Formula, Symmetry, System, Theory, Result
Mg3ZnSTe3, R3m, -, DFT (PBEsol), bulk modulus 43 GPa
Co₂In intermetallic, "P6₃/mmc, No. 194", -, PBEsol+DMFT, largest lasting moment of a d shell in the paramagnet 1.388 μB; largest instantaneous moment of a d shell 1.767 μB; mass enhancement of the quasiparticles 4.640
ruthenium tetroxide, "C2/c, No. 15", under 3 GPa, r²SCAN+D3(BJ), mean electron effective mass 2.66 m_e
Al₃BP₃Sb, "Amm2, No. 38", -, r2SCAN meta-GGA, formation energy -0.40 eV/atom